DFT results

Within PBEsol, hexagonal ClLa5Pb3 (P6_3/mcm, no. 193) is found to have a formation enthalpy of -1.0 eV/atom.

orthorhombic Ag3Au3Sn2 (Amm2, no. 38) (-1.2% (001) biaxial strain) was studied in LDA, where its cell volume per atom equals 18 Å^3/atom.

orthorhombic Hf3N6NbTi2 (Amm2, no. 38) (uniaxial strain ε = +4.5% along [100]) was studied in PET-MAD-S 1.6 (machine-learned potential), where its cell volume per atom equals 11 Å^3/atom.

Within rev-vdW-DF2, cubic AlNb4Te8 (F-43m, no. 216) (remark: doubtful) is found to have a density of states within about 0.4 eV of the Fermi energy of 0.544 states/eV per atom.